GaAlPSb [P3m1] by PBE => cell volume per atom 25.6 Å^3/atom
Ag2In3 [P-3m1], neutral In interstitial, 30-atom cell, In-rich by PBE (remark: doubtful: it includes the strain energy of another functional's geometry) => E_f 0.33 eV
hcp La [P63/mmc], (10-10)-oriented surface, 12.7 Å thin film by PBE => density of states within about 0.2 eV of the Fermi energy 1.876 states/eV per atom
CaAl2Ge2 [P-3m1] by PBEsol => density of states within about 0.2 eV of the Fermi energy 0.122 states/eV per atom
La3ScO6 [Amm2], F substituting for O (next to 5 La, 2 O and 1 Sc), 16.7% F by r2SCAN => length of lattice vector a 3.837 Å, b 9.701 Å, lattice parameter c 8.673 Å, doped-site bond distance d_avg, averaged over the 8 nearest neighbours 2.730 Å, atomic volume change ΔΩ/Ω0 2.858 %
ZrTi2N3 [P-3m1], substitutional Nb impurity at the Zr site, 1 in every 4 substituted by PBEsol => density of states within about 0.4 eV of the Fermi energy 0.387 states/eV per atom
MgLiBi [F-43m], (110) surface, 11.4 Å film by BLYP (remark: doubtful: it includes the strain energy of another functional's geometry) => surface energy 0.17 J m-2
Ga3Al2P4As [Imm2], neutral Ga vacancy (next to 2 As and 2 P), 30-atom cell, from the pure elements by optB88-vdW (remark: doubtful: it includes the strain energy of another functional's geometry) => E_f 3.55 eV
1T-PtSe2 [P-3m1], sheet, 1 layer by r2SCAN => CBM depth below vacuum 4.40 eV
Cd2SeTe [P3m1], (11-20)-oriented surface, 9.1 Å thin film by r2SCAN => E_vac − E_VBM 5.87 eV
Hf3ZrC2N2 [Pmm2], neutral Hf vacancy (site 2 of 3), 32-atom cell, from the pure elements by PBEsol => E_f 5.54 eV
MnS [R-3m], neutral S vacancy, 28 atoms per supercell by PBE+U => total spin moment per cell 0.000 μ_B, largest on-site spin moment 4.442 μ_B
Ba2HfPbO6 [P4/mmm] by HSE06@PBE => calculated E_gap 3.01 eV
SiGe5N8 [Pm], neutral Cu interstitial, 28-atom cell, from the pure elements by LDA (remark: doubtful: it includes the strain energy of another functional's geometry) => E_f 3.47 eV
willemite-II Si3N4, substitutional O impurity at the N site, 1 in every 16 substituted by PBEsol (remark: doubtful: it includes the strain energy of another functional's geometry) => ΔE_sub 0.79 eV
GeSiO4 [Pmn21], (100)-oriented surface, 5.5 Å thin film by PBE+D3(BJ) => E_vac − E_VBM 7.89 eV
Cd3SiO5 [P4/nmm], neutral O vacancy (2-fold site), 36-atom cell, from the pure elements by MACE-MPA-0 (machine-learned potential) => E_f 4.72 eV
MgZnO2 [Ima2], neutral O vacancy (next to 2 Mg and 2 Zn), 32-atom cell by PBE0@PBE => calculated max. energy gap near EF 3.134 eV, calculated E_LUMO − E_HOMO 3.134 eV [expt.: Mg0.5Zn0.5O (alloy): band gap = 4.5 eV (film)]
MgCdZn2O4 [Pm], In substituting for Zn (site 2 of 2), 12.5% In by PBEsol => length of lattice vector a 5.424 Å, b 3.337 Å, lattice parameter c 5.826 Å, doped-site bond distance d_avg, averaged over the 4 nearest neighbours 2.084 Å, atomic volume change ΔΩ/Ω0 2.429 %
NbWSe2Te2 [P3m1], substitutional I impurity at the Te site (site 1 of 4), 1 in every 12 substituted by PBE+D3(BJ) => length of lattice vector a 3.437 Å, lattice parameter c 26.21 Å, doped-site bond distance d_avg, averaged over the 3 nearest neighbours 2.769 Å, atomic volume change ΔΩ/Ω0 -0.198 %
La5Sn3 [P63/mcm], neutral interstitial H atom, in the lanthanum-rich limit, using a cell of 32 atoms by PBEsol => E_f -1.08 eV
Mg2ZnO3, (001) film, about 9 Å thick ({110} on the underlying cubic axes) by PBE => CBM depth below vacuum 3.03 eV
Ge3Si3N8 [R3], neutral interstitial H atom, vs. pure elements, 28 atoms/cell by PBEsol => E_f 2.25 eV
RuIr [C2/m], (100) surface, 17.5 Å film by LDA => density of states within about 0.2 eV of the Fermi energy 1.056 states/eV per atom